wurtzite GaN, zinc–vacancy defect pair (Zn_Ga–V_Ga), charge -1, spin 3/2, about C1 symmetry, nucleus: Ga with 4 N at 1.90 to 1.96 Å, 1.9 Å from the atom with the most spin
functional: HSE06 hybrid DFT
⁶⁹Ga quadrupole coupling constant: -11.3 MHz
EFG asymmetry parameter η: 0.81
Voronoi spin population of the atom: -0.002 electrons
s-orbital spin population in the atom's PAW sphere: -0.006 electrons
p-orbital spin population in the atom's PAW sphere: -0.010 electrons
atomic d spin population ρ_d (PAW sphere): 0.011 electrons